Computed values

Compound; Space group; Case; Theory; Result
tetragonal SrAu2Al2; P4/nmm, #129; (100)-oriented surface, top layer SrAu2Al2, then SrAu2Al2; r2SCAN; surface energy 1.00 J/m²
Ag2GaAlS4; I-4; Cr on Ga's site; DD-RSH-CAM; "trap level Et − Ev (0/+) 0.24 eV; trap depth Ec − Et (0/+) 3.09 eV; trap level Et − Ev (-/0) 1.49 eV; trap depth Ec − Et (-/0) 1.84 eV"
double perovskite Ba2NiWO6; -; (110)-oriented surface, top layer 2 O, then Ba2NiWO2; r2SCAN+U; surface energy 1.09 J/m²
Sr2CdI6; P-31m; -; r2SCAN+rVV10; "nearest-neighbour Cd–I distance 3.03 Å; nearest-neighbour Sr–I distance 3.27 Å"